crystal  system  method  remark  result
gaseous CF2CFCF2  name: pentafluoroallyl radical  r2SCAN-D4//ωB97X-D3(BJ)  not checked against measurements  vertical ionisation energy (VIE) 8.02 eV; vertical electron affinity (VEA) -0.10 eV; first VDE of the corresponding monoanion 2.11 eV
gaseous BeBr  name: beryllium monobromide  B2GP-PLYP-D3(BJ)//ωB97X-D3(BJ)  not checked against measurements  vertical ionisation energy (VIE) 8.63 eV; adiabatic ionization potential 8.54 eV; vertical electron affinity (VEA) 1.01 eV; adiabatic electron affinity Eea 1.14 eV; first VDE of the corresponding monoanion 1.34 eV
gaseous Sn(NMe2)2  name: bis(dimethylamido)tin  ωB97M-V//ωB97X-D3(BJ)  not checked against measurements  vertical ionisation energy (VIE) 7.54 eV; adiabatic ionization potential 7.11 eV; vertical electron affinity (VEA) 0.09 eV; adiabatic electron affinity Eea 0.46 eV; first VDE of the corresponding monoanion 0.75 eV
gaseous MoBr(CO)2  name: bromodicarbonylmolybdenum  CCSD(T)//ωB97X-D3(BJ)  not checked against measurements; a ground state's spin is unsure  vertical ionisation energy (VIE) 8.39 eV; adiabatic ionization potential 7.84 eV; vertical electron affinity (VEA) 2.21 eV; adiabatic electron affinity Eea 2.62 eV
gaseous SnH2(OMe)  name: dihydrido(methoxo)tin  CCSD(T)//ωB97X-D3(BJ)  not checked against measurements  vertical ionisation energy (VIE) 8.14 eV; adiabatic ionization potential 7.29 eV; vertical electron affinity (VEA) 1.51 eV; adiabatic electron affinity Eea 2.22 eV; first VDE of the corresponding monoanion 2.78 eV
gaseous MoO2  name: molybdenum dioxide  B2GP-PLYP-D3(BJ)//ωB97X-D3(BJ)  not checked against measurements; spin-contaminated  vertical ionisation energy (VIE) 9.39 eV
gaseous Hf(EtCp)(NMe2)2  name: bis(dimethylamido)(ethylcyclopentadienyl)hafnium  B2GP-PLYP-D3(BJ)//ωB97X-D3(BJ)  not checked against measurements  vertical ionisation energy (VIE) 5.27 eV; AIE (cation rearranges) 4.81 eV
gaseous AlH(iBu)  name: hydrido(isobutyl)aluminium  ωB97M-V//ωB97X-D3(BJ)  not checked against measurements  vertical ionisation energy (VIE) 6.96 eV; vertical electron affinity (VEA) 0.65 eV; adiabatic electron affinity Eea 1.09 eV; first VDE of the corresponding monoanion 1.34 eV
gaseous TaCl4(NC4H8)  name: tetrachloro(pyrrolidino)tantalum  PBE0-D3(BJ)//ωB97X-D3(BJ)  not checked against measurements  vertical ionisation energy (VIE) 9.25 eV; adiabatic ionization potential 8.21 eV; vertical electron affinity (VEA) 1.58 eV; adiabatic electron affinity Eea 1.86 eV; first VDE of the corresponding monoanion 2.22 eV
gaseous TiCl3Br  name: bromotrichlorotitanium  r2SCAN-D4//ωB97X-D3(BJ)  -  vertical ionisation energy (VIE) 10.74 eV
gaseous LaCl3(OMe2)  name: trichloro(dimethyl ether)lanthanum  PBE0-D3(BJ)//ωB97X-D3(BJ)  not checked against measurements  vertical ionisation energy (VIE) 10.13 eV; adiabatic ionization potential 9.39 eV; adiabatic electron affinity Eea 0.66 eV; first VDE of the corresponding monoanion 1.24 eV
gaseous CF2ClBr  name: bromochlorodifluoromethane  B2GP-PLYP-D3(BJ)//ωB97X-D3(BJ)  -  vertical ionisation energy (VIE) 11.36 eV; adiabatic ionization potential 10.99 eV
gaseous Ni(C2H4)(CO)2  name: dicarbonyl(ethylene)nickel  B2GP-PLYP-D3(BJ)//ωB97X-D3(BJ)  not checked against measurements; the double hybrid and the other functionals disagree  vertical ionisation energy (VIE) 9.49 eV; adiabatic ionization potential 9.17 eV
gaseous HfF3(NH3)  name: amminetrifluorohafnium  r2SCAN-D4//ωB97X-D3(BJ)  not checked against measurements  vertical ionisation energy (VIE) 7.07 eV; adiabatic ionization potential 5.87 eV; vertical electron affinity (VEA) 0.45 eV; adiabatic electron affinity Eea 0.55 eV; first VDE of the corresponding monoanion 0.76 eV
gaseous SiH2(OEt)  name: ethoxodihydridosilicon  B2GP-PLYP-D3(BJ)//ωB97X-D3(BJ)  not checked against measurements  vertical ionisation energy (VIE) 7.91 eV; adiabatic ionization potential 6.82 eV; vertical electron affinity (VEA) 0.46 eV; adiabatic electron affinity Eea 1.18 eV; first VDE of the corresponding monoanion 1.89 eV
gaseous SBr  name: sulfur monobromide  B2GP-PLYP-D3(BJ)//ωB97X-D3(BJ)  not checked against measurements  vertical ionisation energy (VIE) 9.37 eV; vertical electron affinity (VEA) 2.31 eV; adiabatic electron affinity Eea 2.45 eV; first VDE of the corresponding monoanion 2.53 eV